DFT results

Compound & Method & Remark & Nearest W neighbor distance at the minimum-energy binding site [Å] & Vertical adatom height in the most favourable adsorption site, referenced to the clean surface's outermost atom [Å] & net Bader charge at the lowest-energy adsorption site [e] & Adatom local spin magnetic moment, magnitude, by Hirshfeld analysis at the energetically most favourable site [μ_B] \\
\hline
Cl adatom on W(100) & r2SCAN+rVV10 & the slab's magnetism may be an artefact & 2.48 & 2.13 & -0.65 & 0.00 \\